PBEsol on HSE06 geometries run on ZrSiO4 (zirconium(IV) silicate) (space group I41/amd, #141), fluorine–vacancy defect pair (F(O)–V(O)), charge -2, spin 1/2, about Cs symmetry, nucleus: Zr with 6 O at 2.11 to 2.33 Å and 1 F at 2.26 Å, 3.38 Å from the atom with the most spin (remark: not checked against measurements) finished: quadrupole coupling eQVzz/h of ⁹¹Zr = -29.4 MHz
r²SCAN on r²SCAN+rVV10 geometries run on bare W(110), Si atom (bonded to N and 3 C) of intact adsorbed trimethyl(pyrrolidino)silane, coverage 0.88 per nm² finished: Bader charge of Si (ground state) = 2.84 e
HSE06 ΔSCF on r²SCAN+rVV10 geometries run on clean β-Si3N4(0001) slab, N atom (bonded to 2 C and Ta, and to Si of the surface; one of 2 alike) of intact adsorbed Ta(NtBu)(NEt2)3, coverage 0.67 per nm² (remark: not checked against measurements; the surface is metastable, as it has a lower form) finished: core-level N 1s binding-energy shift (relative to N bonded to 2 C and Ta in gaseous Ta(NtBu)(NEt2)3) = 2.08 eV
PBE0-D3(BJ) on r²SCAN+rVV10 geometries run on amorphous-phase Hf2Si2O5N2, reaction Si-N + HCl → Si-Cl + H-N of one molecule with one Si-N bond, at one 1.75 Å bond picked for a low transition state, with the attacked Si bonded to 2 O and 2 N, and the leaving N to 3 Si at angles of 110° and 120° to the bond (remark: the same calculation in r2SCAN+rVV10 missed its lab check on reaction energies; a learned potential made the glass; other bonds change too; the search is unsure in glasses with a metal; the attacked bond doesn't fully break) finished: reaction energy (from the free gas and the empty glass, negative if favourable) = 0.33 eV
RPBE//rev-vdW-DF2 run on H loss from adsorbed CH3CHCH2 to give CH2CHCH2* and H* on the Al/Co termination of CoAl(110) after preadsorption of 6.6 AlCl/nm², 0.91 nm² cell (remark: an adsorbed state may be short-lived; the layer rearranges into a higher form than its reference, and a lower one may exist) finished: reverse activation barrier from the separately adsorbed products = 1.04 eV
LAK on r²SCAN geometries run on amorphous In-Zn oxide (In:Zn = 1:3), O atom (bonded to 1 In and 3 Zn; 3.44 Å from the defect) at an O vacancy holding two H (charge +2; as one H on metal and a hydroxyl; the missing O was bonded to 1 In and 3 Zn; nearest metals In at 1.9 Å, Zn at 2.2 Å, Zn at 2.2 Å, Zn at 2.3 Å and In at 3.3 Å) (remark: such values missed their lab check; a learned potential made the glass) finished: quadrupole coupling C_Q of ¹⁷O = -2.70 MHz
PBE0-D3(BJ)/SMD//B3LYP-D4 run on the aqueous cleavage of the Hf-O bond of Hf(OH)3-OSi(OH)3 (a cluster model of a silicate of Hf) by HF2⁻, 3 further explicit waters, etchant at 1 mol/L, a path on which the metal first binds the new group (remark: this method missed its lab check; includes the metal's uptake of water; the metal may hold too few waters; forms with a further bridge, which can be much lower, were left out) finished: Gibbs energy of the second transition state relative to the separated reactants (Hf-F forms, 25 °C) = -44.2 kJ/mol
DFT-r2SCAN run on Hf at the fcc Rh Σ5 (210)[001] symmetric tilt GB, substituting for Rh 1.8 Å from the boundary plane, one solute atom per 0.81 nm² (remark: this method missed its lab check) finished: segregation energy from a substitutional site in bulk Rh (negative if bound) = -0.46 eV
DFT-HSE06 run on tetragonal strontium titanium trioxide (space group I4/mcm, #140), technetium incorporated on the titanium sublattice, net spin 1 μB at charge +2 and 2 μB at charge +1 (remark: the carrier changes its orbital on the way; depends on the cell's size; may include a distortion of the host itself; from an extrapolated curve; such barriers missed their lab check, and real ones can be far lower) finished: classical capture barrier from the configuration-coordinate curves (electron capture at charge +2) = 0.25 eV, classical capture barrier from the configuration-coordinate curves (hole capture at charge +1) = 0.09 eV
r²SCAN with semicore states run on amorphous InGaZnO_x (In/Ga/Zn molar ratio 3/1/1), Zn atom (bonded to 4 O at 1.89 to 2.03 Å), defect-free, quenched sample 6 (remark: such values missed their lab check; a learned potential made the glass) finished: quadrupole coupling C_Q of ⁶⁷Zn = 28.5 MHz
optB88-vdW//rev-vdW-DF2 run on splitting of adsorbed SiH2I2 into adsorbed SiH2I and one iodine adatom on Si-terminated NbSi2(10-12) with silicon predeposited at an areal density of 13.7 atoms/nm², 1.53 nm² cell (remark: the same calculation in rev-vdW-DF2 missed its lab check on clean surfaces' barriers; the layer has a lower arrangement that the search missed) finished: activation barrier from the adsorbed reactant = 0.25 eV, energy of the transition state relative to the gas-phase reactant = -0.52 eV
r²SCAN+rVV10 run on amorphous-phase GeSe, reaction Ge-Se + CH3OH → Ge-OCH3 + H-Se of one molecule with one Ge-Se bond, at one 2.36 Å bond picked for a low transition state, with the attacked Ge bonded to 4 Se, and the leaving Se to 2 Ge at an angle of 97° to the bond (remark: not checked against measurements; a learned potential made the glass) finished: energy of the molecule beside the bond before it reacts (relative to the free gas and the empty glass) = -0.77 eV
rev-vdW-DF2 run on amorphous SiO2 with 4.1 OH per nm², band of the antisymmetric deformation of CH3 bonded to C (mixed with the scissor of CH2 bonded to two C; 2 modes per cell) at the reacting site before the step O-H* + O-Si(nPr)Cl2* → (O)2Si(nPr)Cl* + HCl (earlier: Si(nPr)Cl3 binds at O-H and loses Cl as HCl), 1.5 nm² cell (remark: such values missed their lab check in r2SCAN+rVV10; one small patch, and a learned potential made the glass) finished: harmonic wavenumber (intensity-weighted mean) = 1444 cm-1
HSE06 on r²SCAN geometries run on amorphous indium zinc oxide with an atomic In:Zn ratio of 1:5, O atom (bonded to 4 Zn; 2.76 Å from the defect) at an O vacancy with one H 4.0 Å away (charge -1; as H on metal; the missing O was bonded to 4 Zn; the metals nearest to the vacant site are In at 1.9 Å, Zn at 2.0 Å, Zn at 2.0 Å, Zn at 2.0 Å and In at 3.2 Å) (remark: such values missed their lab check; a learned potential made the glass; it may ionize in a larger cell; metals trap two of the electrons, and in HSE06 such forms are almost never as stable as charge +1) finished: quadrupole coupling C_Q of ¹⁷O = -2.19 MHz
DFT-r2SCAN run on Al7BN8 (space group Cm, #8), lead incorporated on the boron sublattice, an ordered alloy finished: unpaired electrons (charge +1) = 0.0, unpaired electrons (charge 0) = 1, unpaired electrons (charge -1) = 0.0, local moment on the Pb atom (charge 0, in its PAW sphere) = 0.16 μB
ωB97M-V/SMD//B3LYP-D4 run on the first transition state in the aqueous oxidation of the Si-H bond of SiH2(SiH3)-H (a cluster model of silicon) by H2O2 with NH3, 3 further explicit waters, etchant at 1 mol/L, its parts already together, multistep oxidation; at this point: Si-O forms finished: Si-H Wiberg bond order (bond to the leaving group) = 0.92, intrinsic atomic orbital charge on the central Si = 0.47 e, intrinsic atomic orbital charge on the leaving H = -0.17 e, Si-O Wiberg bond order (forming bond) = 0.22
LC-ωPBE-D3(BJ)/SMD//B3LYP-D4 with no outer waters and a literature proton hydration energy run on reaction [CeF5(H2O)2]⁻(aq) ⇌ [CeF5(OH)]²⁻(aq) + H2O + H⁺(aq) (remark: the same calculation in ωB97M-V/SMD missed its lab check; the method's mean absolute error on like measurements is 4.1 log units) finished: pKa at 25 °C = 8.9
CCSD(T)//ωB97X-D3(BJ) run on TiF3(CO) + F⁻ channel of DEA to gaseous TiF4(CO) (remark: not checked against measurements) finished: thermochemical threshold energy at 0 K = 2.28 eV
RPBE on r²SCAN+rVV10 geometries run on one Ta atom on free-standing monolayer 1H-MoTe2 with O in place of one Te of the upper face (remark: not checked against measurements; the top is a crossing of two electronic states; the path crosses beside the opening; a trap on the path costs more to leave; from below, a trap on the path costs more to leave) finished: barrier to pass through the sheet from where it lands (from above) = 3.89 eV, barrier to pass through the sheet from where it lands (from below) = 0.29 eV
TASK run on V_O–S complex near the a-SiO2/a-InGaZnO4 interface, model 2, 1.3 Å into the amorphous InGaZnO4 from interface 2 (remark: one site in one model; shallow levels aren't counted; the passivant doesn't stay bonded at the defect; includes a wider rearrangement of the stack; a more oxidized form may be more stable; its depth differs with its charge) finished: stable charge with the Fermi level at the VBM of amorphous InGaZnO4 = 6 e
LAK on r²SCAN geometries run on amorphous In-Ga-Zn oxide (In:Ga:Zn = 10:1:1), In atom (bonded to 5 O; 3.82 Å from the defect) at an O vacancy holding one H (charge +1; as H on metal; the missing O was bonded to 2 In and 1 Ga; nearest metals Ga at 2.0 Å, In at 2.3 Å, In at 2.7 Å, Zn at 3.7 Å and Ga at 3.8 Å) (remark: such values missed their lab check, which had only other elements; a learned potential made the glass) finished: quadrupole coupling C_Q of ¹¹⁵In = 235 MHz
r²SCAN ΔSCF on r²SCAN+rVV10 geometries run on monoclinic ZrO2(001) hydroxylated to 7.5 bridged OH groups/nm², C atom (in C7H12HfNO; bonded to H, 2 C and Hf; one of 5 alike) of the adsorbed product of the step O-Hf(C5H5)(NMe2)2* + H2O → O-Hf(C5H5)(NMe2)(OH)* + HNMe2 (earlier: HfCp(NMe2)3 binds at O-H and loses NMe2 as HNMe2), coverage 0.93 per nm² (remark: not checked against measurements; the product may have lower forms) finished: core-level C 1s binding-energy shift (relative to C bonded to H, 2 C and Hf in gaseous HfCp(NMe2)3) = -0.28 eV, initial-state part of the C 1s shift (relative to C bonded to H, 2 C and Hf in gaseous HfCp(NMe2)3) = 0.60 eV, final-state (screening) part of the C 1s shift (relative to C bonded to H, 2 C and Hf in gaseous HfCp(NMe2)3) = -0.88 eV
r²SCAN+rVV10 run on shorted parallel-plate capacitor made of (0001)-oriented WZ Zn0.67Mg0.33O and (001)-oriented, nickel-terminated NiAl electrodes, 8 cation planes thick, ordered alloy with zigzag chains of the rarer cation, CsCl-type NiAl strained to fit the film, abrupt single-domain model, at the interface that the polarization points toward (remark: not checked against measurements) finished: areal density of contacts from the film's Zn to the electrode's Ni = 22.0 per nm², shortest length of contacts from the film's Zn to the electrode's Ni = 2.47 Å, mean length of contacts from the film's Zn to the electrode's Ni = 2.63 Å, areal density of contacts from the film's Mg to the electrode's Ni = 9.8 per nm², shortest length of contacts from the film's Mg to the electrode's Ni = 2.71 Å, mean length of contacts from the film's Mg to the electrode's Ni = 2.83 Å
PBEsol on r²SCAN geometries run on additional cobalt atom in the amorphous Al2SiO5 matrix, charge +2, Fermi level at mid-gap, mean over cells' lowest sites (remark: not checked against measurements; a learned potential made the glass) finished: solution energy (against bulk Co) = 2.51 eV, solution energy (against a free Co atom) = -3.31 eV
HSE06 at r²SCAN's lattice run on cubic boron nitride, carbon–vacancy defect pair (C(N)–V(N)), charge +1, Cs symmetry finished: bond length C-B (the shortest at the defect) = 1.493 Å
DFT-PBEsol run on otherwise hydrogen-covered germanium (110) face, band of the Si-H stretch of SiH bonded to two Cl and Ge (one mode per cell) at the reacting site after the step SiH2Cl2(g) → SiHCl2* + H* (at two bonded surface atoms (bare Ge and bare Ge)), 1.4 nm² cell (remark: not checked against measurements; the product may have lower forms) finished: infrared intensity (per cell, field normal to the surface) = 0.1 km/mol
DFT-HSE06 run on GaN (gallium mononitride), niobium incorporated on the gallium sublattice, charge +1, spin 1/2, about C1 symmetry, nucleus: Ga with 4 N at 1.93 to 1.97 Å, 3.18 Å from the atom with the most spin (remark: the isotropic part lacks core polarization) finished: isotropic ⁶⁹Ga hyperfine coupling a = 106 MHz, axial ⁶⁹Ga hyperfine coupling b (A∥ = a + 2b) = 3.61 MHz
r²SCAN+rVV10 run on monolayer TaOClI in the NbOI2 structure, Cl on the upper side and I on the lower side, relaxed from a polar start (remark: not checked against measurements; it has no polar well) finished: valence band maximum relative to the vacuum above (at X) = -6.080 eV, conduction band minimum relative to the vacuum above (at Y) = -4.931 eV
DFT-r2SCAN run on GaP (gallium monophosphide), nitrogen–silicon defect pair (N(P)–Si(Ga)), charge -1, Cs symmetry, local vibrational mode: the 2nd highest of 8 finished: share of the mode's kinetic energy (on the defect's N) = 0.91, share of the mode's kinetic energy (on a Ga 1.96 Å from the defect's N, the higher in share of 2 such) = 0.03, share of the mode's kinetic energy (on a Ga 1.96 Å from the defect's N, the lower in share of 2 such) = 0.03, angle of the motion from a ⟨110⟩ direction (for the defect's N) = 0 degrees
PBEsol ΔSCF on r²SCAN+rVV10 geometries run on amorphous Ta2O5 with a surface OH density of 4.7 nm⁻², Ti atom (in C4H12N2Ti; bonded to 2 N, and to 3 O of the surface) of the adsorbed product of the step O-H* + O-Ti(NMe2)3* → (O)2Ti(NMe2)2* + HNMe2 (earlier: Ti(NMe2)4 binds at O-H and loses NMe2 as HNMe2), coverage 0.79 per nm² (remark: its lab check passed, but had no case like this; one small patch, and a learned potential made the glass; the surface is metastable, as it has a lower form; its calibration, in a metal, may not carry over; the product may have lower forms; less sure for a transition metal in a compound) finished: core-level Ti 2p3/2 binding energy (from the vacuum level of the adsorbate-free surface, calibrated to one measured line) = 460.64 eV
r²SCAN with semicore states run on amorphous gallium zinc oxide with an atomic Ga:Zn ratio of 1:2, Zn atom (bonded to 4 O at 1.93 to 2.04 Å), defect-free, quenched sample 5 (remark: such values missed their lab check; a learned potential made the glass; the sign means little, as η is near 1) finished: quadrupole coupling C_Q of ⁶⁷Zn = 14.8 MHz
HSE06 + one-dimensional multiphonon theory run on MgO (magnesium monoxide), niobium incorporated on the magnesium sublattice, net spin 2 μB at charge +1 and 3 μB at charge 0 (remark: the carrier changes its orbital on the way; other routes probably dominate; such values missed their lab check badly, and real capture can be far faster) finished: direct multiphonon capture cross-section at 300 K (electron capture at charge +1) = 1.9e-20 cm², direct multiphonon capture cross-section at 150 K (electron capture at charge +1) = 3.4e-20 cm², direct multiphonon capture cross-section at 450 K (electron capture at charge +1) = 1.5e-20 cm², direct multiphonon capture coefficient at 300 K (electron capture at charge +1) = 3.7e-13 cm³/s, activation energy of the capture cross-section near 300 K (electron capture at charge +1) = -0.02 eV